With r2SCAN meta-GGA, we obtain for neutral antisite palladium on the platinum sublattice (Pd_Pt) (site 3 of 4) in Ti2PtPdGe2 in Pm, monoclinic (relative to the pure elements, supercell of 48 atoms) an E_form of 0.90 eV.

With HSE06 hybrid DFT, we obtain for the neutral tin vacancy (V_Sn) in Pt5Sn in Cmmm, orthorhombic (Sn-rich environment, 36 atoms per supercell) (remark: doubtful: it includes the strain energy of another functional's geometry) an E_form of 2.90 eV.

Calculations on the neutral germanium vacancy (V_Ge) (next to 6 Hf and 3 Mo) in HfMoGe in P31m, trigonal (relative to the pure elements, supercell of 27 atoms) with PET-OMat-S (machine-learned potential) yield an E_form of 3.42 eV.

Calculations on neutral antisite rhodium on the lanthanum sublattice (Rh_La) in La2Rh3Al in R-3m, rhombohedral (relative to the pure elements, supercell of 24 atoms) with HSE06 hybrid DFT (remark: doubtful: it includes the strain energy of another functional's geometry) yield an E_form of 1.99 eV.

With HSE06+D3(BJ), we obtain for neutral antisite tin on the zirconium sublattice (Sn_Zr) (site 1 of 2) in Zr2TiSn2Se10 in P3m1, trigonal (relative to the pure elements, supercell of 45 atoms) (remark: doubtful: it includes the strain energy of another functional's geometry) an E_form of 3.83 eV.

Calculations on neutral antisite germanium on the silicon sublattice (Ge_Si) (next to 2 Ge, 4 Mo, 4 Ru and 4 Si) in Mo2Ru3Si3Ge2 in P2/m, monoclinic (relative to the pure elements, supercell of 30 atoms) with DFT-LDA (remark: doubtful: it includes the strain energy of another functional's geometry) yield an E_form of 0.64 eV.

With HSE06 hybrid DFT, we obtain for a neutral calcium self-interstitial (Ca_i) in CaZn4Si3 in P4/mmm, tetragonal (relative to the pure elements, supercell of 32 atoms) (remark: doubtful: it includes the strain energy of another functional's geometry) an E_form of 1.35 eV.

Calculations on a neutral Sb-on-Ge antisite in Zr5Ge2Sb in Fmmm (32-atom cell, from the pure elements) with DFT-LDA (remark: doubtful: it includes the strain energy of another functional's geometry) yield an E_form of 0.17 eV.

With SevenNet-0 (machine-learned potential), we obtain for the neutral oxygen vacancy (V_O) (next to 4 Ga) in ZnGa5O8 in I-4m2, tetragonal (relative to the pure elements, supercell of 28 atoms) (remark: doubtful) an E_form of 3.73 eV.

Calculations on the neutral ruthenium vacancy (V_Ru) in LaRuSn in C2/m, monoclinic (relative to the pure elements, supercell of 36 atoms) with DFT (PBEsol) yield an E_form of 0.24 eV.

With DFT (PBEsol), we obtain for the neutral nickel vacancy (V_Ni) (next to 4 Fe and 8 Ni) in Fe4Co4Ni5 in I4/m, tetragonal (relative to the pure elements, supercell of 26 atoms) an E_form of 1.92 eV.

Calculations on a neutral Cl vacancy in Rb2TcCl6 in Fm-3m (36-atom cell, from the pure elements) with r²SCAN+SOC yield an E_form of 2.04 eV.

Calculations on a neutral H interstitial in Ti2WMoS8 in Imm2 (24-atom cell, from the pure elements) with r²SCAN+rVV10 (remark: doubtful: it includes the strain energy of another functional's geometry) yield an E_form of 0.07 eV.

With HSE06 hybrid DFT, we obtain for the neutral tantalum vacancy (V_Ta) (next to 8 Ta) in TiTa3 in P4/mmm, tetragonal (Ti-rich environment, 32 atoms per supercell) (remark: doubtful: it includes the strain energy of another functional's geometry) an E_form of 2.46 eV.

With DFT-LDA, we obtain for the neutral iridium vacancy (V_Ir) (4-fold site) in CaIr2Sn2 in P4/nmm, tetragonal (relative to the pure elements, supercell of 30 atoms) (remark: doubtful: it includes the strain energy of another functional's geometry) an E_form of 0.46 eV.

With rev-vdW-DF2, we obtain for neutral antisite zirconium on the platinum sublattice (Zr_Pt) (next to 3 Se and 3 Te) in ZrPt2Se4Te2 in P3m1, trigonal (relative to the pure elements, supercell of 36 atoms) (remark: doubtful: it includes the strain energy of another functional's geometry) an E_form of -1.34 eV.

Calculations on the neutral tungsten vacancy (V_W) in WMoGe4 in Cmmm, orthorhombic (relative to the pure elements, supercell of 36 atoms) with r²SCAN+SOC yield an E_form of 1.57 eV.

With BEEF-vdW, we obtain for the neutral titanium vacancy (V_Ti) (site 6 of 7) in Ti7MoCN3 in Cm, monoclinic (relative to the pure elements, supercell of 36 atoms) (remark: doubtful: it includes the strain energy of another functional's geometry) an E_form of 3.94 eV.

Calculations on neutral antisite platinum on the silicon sublattice (Pt_Si) (site 1 of 2) in Ti2Pt2GeSi in R3m, rhombohedral (relative to the pure elements, supercell of 48 atoms) with DFT (PBEsol) yield an E_form of 2.66 eV.

With DFT (PBEsol), we obtain for neutral antisite aluminum on the gold sublattice (Al_Au) (13-fold site) in MgAu8Al2 in P-1, triclinic (relative to the pure elements, supercell of 33 atoms) an E_form of -0.29 eV.

Calculations on the neutral mercury vacancy (V_Hg) (site 3 of 3) in CdHg5S6 in P1, triclinic (relative to the pure elements, supercell of 24 atoms) with HSE06+D3(BJ) (remark: doubtful: it includes the strain energy of another functional's geometry) yield an E_form of 3.37 eV.

Calculations on the neutral oxygen vacancy (V_O) (next to 1 Cr, 1 Mn and 1 Te) in MnCr2TeO8 in Cmmm, orthorhombic (relative to the pure elements, supercell of 24 atoms) with HSE06 hybrid DFT (remark: not the ground state; doubtful: it includes the strain energy of another functional's geometry) yield an E_form of 2.50 eV.

With rev-vdW-DF2, we obtain for a neutral Se vacancy (site 5 of 8) in ZrSn4S2Se8 in P1 (30-atom cell, from the pure elements) (remark: doubtful: it includes the strain energy of another functional's geometry) an E_form of 1.92 eV.

Calculations on a neutral oxygen self-interstitial (O_i) in monazite-type CaSO4 (relative to the pure elements, supercell of 24 atoms) with SevenNet-l3i5 (machine-learned potential) yield an E_form of 2.50 eV.

Calculations on a neutral Y vacancy in BaYCu2Ge2 in P-3m1 (24-atom cell, from the pure elements) with MACE-MPA-0 (machine-learned potential) yield an E_form of 3.45 eV.

With r²SCAN+SOC, we obtain for the neutral palladium vacancy (V_Pd) (site 2 of 5) in ScPd14Au in P4/mmm, tetragonal (relative to the pure elements, supercell of 32 atoms) (remark: doubtful: it includes the strain energy of another functional's geometry) an E_form of 0.97 eV.

With DFT (PBEsol), we obtain for the neutral iodine vacancy (V_I) (next to 1 Ge and 2 Sr) in a sheet of SrGe2I6 (relative to the pure elements, supercell of 27 atoms) an E_form of 2.93 eV.

Calculations on the neutral gallium vacancy (V_Ga) (site 1 of 4) in Ga4AlAs4Sb in R3m, rhombohedral (relative to the pure elements, supercell of 30 atoms) with HSE06 hybrid DFT (remark: doubtful: it includes the strain energy of another functional's geometry) yield an E_form of 3.64 eV.

Calculations on neutral antisite aluminum on the gallium sublattice (Al_Ga) in CaPd4Ga2Al in R-3m, rhombohedral (relative to the pure elements, supercell of 32 atoms) with r2SCAN meta-GGA (remark: doubtful: a reported test of magnetic order or of stability may not show what is said of it) yield an E_form of -0.39 eV.

With PBEsol+D3(BJ), we obtain for the neutral oxygen vacancy (V_O) in pyrope (Mg3Al2Si3O12) (relative to the pure elements, supercell of 80 atoms) (remark: doubtful: it includes the strain energy of another functional's geometry) an E_form of 6.11 eV.

Calculations on the neutral platinum vacancy (V_Pt) (next to 3 Ag and 9 Pt) in Pt3Ag in P-6m2, hexagonal (Pt-rich environment, 36 atoms per supercell) with N12 (remark: doubtful: it includes the strain energy of another functional's geometry) yield an E_form of 1.75 eV.

With PET-OMat-S (machine-learned potential), we obtain for a neutral Se vacancy (site 3 of 6) in TaW3S2Se6 in Pm (24-atom cell, from the pure elements) (remark: doubtful: it includes the strain energy of another functional's geometry) an E_form of 2.85 eV.